bcc V(110)/hexagonal WN(10-10) stack by r2SCAN+rVV10 => work of separation 5.06 J/m², shortest distance across 1.88 Å, contact potential -0.0728 eV
tetragonal Ba3In2O6(001)/tetragonal BaZrN2(001) stack by r2SCAN+rVV10 => work of separation 1.50 J/m², shortest distance across 2.50 Å, interface dipole 0.589 eV
P63/mmc AuSn(10-10) on Fm-3m NiO(100) by r2SCAN+rVV10 (remark: this method failed a lab check: work of separation) => work of separation 1.01 J/m²
Pm-3m MgAu(110) on Pm-3m LaZn(110) by r2SCAN+rVV10 => work of separation 1.83 J/m², shortest distance across 2.72 Å, contact potential 1.06 eV